Calculated properties

Task: estimate the r²SCAN+rVV10//rev-vdW-DF2 result for HCOOH(ads) → CHOH(ads) + O(ads) on chd-precovered (1.9 nm⁻²) Ru(0001) (1.59 nm² cell, chd: 1,3-cyclohexadiene) (remark: the same calculation in rev-vdW-DF2 missed its lab check on clean surfaces' barriers; an adsorbed state may be short-lived).
Answer: reverse activation barrier from the separately adsorbed products 1.50 eV